Simulation summary

compound & system & functional & remark & smallest bond length d(Ru–Ru) [angstrom] & maximum bond distance r$_{max}$(Ru–Ru) [angstrom] & distance from surface Ru to the bonded C atom of the adsorbate [angstrom] \\
\hline
(2×2)-O/Ru(0001) (0.25 ML, hcp hollow) & surface Ru atom (bonded to 9 Ru, and to C of the adsorbate; 1.1 Å below the adsorbate-free surface's top heavy atom) beside reacted CF2 (split into CF (on Ru) and F (on Ru)), coverage 0.99 per nm² & r²SCAN+rVV10 & other products may be lower & 2.60 & 2.75 & 1.98 \\